First-principles data

## La5ZnSi2 (I4/mcm)
DFT-r2SCAN results
field gradient Vzz (Zn): 0.52 ×10²¹ V/m²
field gradient's asymmetry (Zn): 0.00
quadrupole coupling size (Zn): 1.53 MHz
highest NQR line (Zn): 0.460 MHz

## Ga2HgCl8 (C2/m)
r2SCAN+rVV10 results
field gradient Vzz (Hg): -8.34 ×10²¹ V/m²
field gradient's asymmetry (Hg): 0.48
quadrupole coupling size (Hg): 78.1 MHz
highest NQR line (Hg): 40.5 MHz

## Pt4Pd3Ti (I4/mmm)
DFT-r2SCAN results
field gradient Vzz (Pt): -5.56 ×10²¹ V/m²
field gradient's asymmetry (Pt): 0.04

## Zn3Ir2Y2 (C2/m)
DFT-r2SCAN results
field gradient Vzz (Ir): 25.1 ×10²¹ V/m²
field gradient's asymmetry (Ir): 0.79
quadrupole coupling size (Ir): 494 MHz
highest NQR line (Ir): 272 MHz

## TaIrZn (P-62m)
DFT-r2SCAN results
field gradient Vzz (Ta): -8.63 ×10²¹ V/m²

## AuNa5Sb2 (R-3m)
r2SCAN+rVV10 results
field gradient Vzz (Au): -52.4 ×10²¹ V/m²
field gradient's asymmetry (Au): 0.00
quadrupole coupling size (Au): 693 MHz
highest NQR line (Au): 346 MHz

## Zn2IrRh3 (P4/mmm)
DFT-r2SCAN results
field gradient Vzz (Ir): -8.63 ×10²¹ V/m²
field gradient's asymmetry (Ir): 0.00
quadrupole coupling size (Ir): 170 MHz
highest NQR line (Ir): 85.1 MHz

## HgCaRb2Br6 (P21/c)
r2SCAN+rVV10 results
field gradient Vzz (Hg): 2.64 ×10²¹ V/m²
field gradient's asymmetry (Hg): 0.55
quadrupole coupling size (Hg): 24.7 MHz
highest NQR line (Hg): 13.0 MHz

## Pt3Rh3Hf2 (Pmmm)
DFT-r2SCAN results
field gradient Vzz (Hf): 1.09 ×10²¹ V/m²
field gradient's asymmetry (Hf): 0.73
quadrupole coupling size (Hf): 88.5 MHz
highest NQR line (Hf): 17.9 MHz

## PtTe (R-3m)
r2SCAN+rVV10 results
field gradient Vzz (Pt): 2.98 ×10²¹ V/m²
field gradient's asymmetry (Pt): 0.00

## Pd5IrTi6 (Immm)
DFT-r2SCAN results
field gradient Vzz (Ir): -9.17 ×10²¹ V/m²
field gradient's asymmetry (Ir): 0.14
quadrupole coupling size (Ir): 181 MHz
highest NQR line (Ir): 90.7 MHz

## Pt2IrMg3La3 (P-62m)
DFT-r2SCAN results
field gradient Vzz (Ir): 3.27 ×10²¹ V/m²
field gradient's asymmetry (Ir): 0.00
quadrupole coupling size (Ir): 64.6 MHz
highest NQR line (Ir): 32.3 MHz